- Y3CuAl5, (10-10) film, about 12 Å thick (on the ordered crystal's own axes), with Tb for the outermost Y: PBEsol magnetic moment per atom 0.69 μ_B/atom